First-principles data

[r2SCAN] TiZn2Ga (space group P4/mmm), (211) surface: E_vac − EF = 4.16 eV
[r2SCAN] ordered Hf₁.₅Zr₀.₅N(112) surface (space group No. 12): E_vac − EF = 3.91 eV
[r2SCAN] Sm2Rh3Ge (space group R-3m), (01-15) surface: E_vac − EF = 3.41 eV
[r2SCAN] Ni₃Si (trinickel silicide) (space group No. 139), (112) surface, no spin: E_vac − EF = 5.01 eV
[r2SCAN] CuPt₆Mg(110) surface (space group No. 225): E_vac − EF = 4.86 eV
[r2SCAN] Al₃IrZr₂(12-32) surface (space group No. 166): E_vac − EF = 3.88 eV
[r2SCAN] PtMg₆(111) surface (space group No. 63): E_vac − EF = 3.75 eV
[r2SCAN] alpha-Zr (space group P63/mmc), (11-22) surface: E_vac − EF = 3.54 eV; vs measured: Zr (α, P63/mmc): work function = 4.05 eV